{"compound": "amorphous In-Zn mixed oxide with a molar In-to-Zn ratio of 1:3", "system": "Zn atom (bonded to 4 O at 1.86 to 2.48 Å), no defects, quench #7", "method": "r²SCAN", "remark": "such values missed their lab check; a learned potential made the glass", "quadrupole coupling C_Q of ⁶⁷Zn [MHz]": 39.2, "field-gradient asymmetry η": 0.71}
{"compound": "amorphous Ga-Zn oxide (Ga:Zn = 1:2)", "system": "Zn atom (bonded to 5 O; 3.83 Å from the defect) at an O vacancy (charge +2; the missing O was bonded to 1 Ga and 3 Zn; nearest metals Ga at 2.1 Å, Zn at 2.3 Å, Zn at 2.4 Å, Zn at 2.5 Å and Zn at 3.2 Å)", "method": "LAK on r2SCAN geometries", "remark": "such values missed their lab check; a learned potential made the glass", "quadrupole coupling C_Q of ⁶⁷Zn [MHz]": -24.9}
{"compound": "amorphous In-Zn oxide (In:Zn = 1:5)", "system": "Zn atom (bonded to 4 O; 3.86 Å from the defect) at interstitial H (charge -1; as a hydroxyl; nearest metals Zn at 2.4 Å, Zn at 2.4 Å, Zn at 2.5 Å, Zn at 2.6 Å and Zn at 2.6 Å)", "method": "LAK on r2SCAN geometries", "remark": "such values missed their lab check; a learned potential made the glass; it may ionize in a larger cell; metals trap two of the electrons, and in HSE06 such forms are almost never as stable as charge +1; includes a lasting rearrangement of the glass", "quadrupole coupling C_Q of ⁶⁷Zn [MHz]": -16.5}
{"compound": "amorphous Ga-Zn mixed oxide with a molar Ga-to-Zn ratio of 2:1", "system": "Zn atom (bonded to 4 O; 2.63 Å from the defect) at interstitial H (charge -1; as H on metal; nearest metals Ga at 1.6 Å, Ga at 2.5 Å, Zn at 2.6 Å, Ga at 2.9 Å and Ga at 3.1 Å)", "method": "HSE06 on r2SCAN geometries", "remark": "such values missed their lab check; a learned potential made the glass; usually not the lowest form at this charge", "quadrupole coupling C_Q of ⁶⁷Zn [MHz]": 11.5}